{"compound": "ordered Zr0.5Ti0.5SiO4", "space_group": "#71", "method": "evGW0@r2SCAN", "computed bandgap energy [eV]": 3.52}
{"compound": "BeHg3S4", "space_group": "#215", "method": "TM", "average electron effective mass [m_0]": 0.10}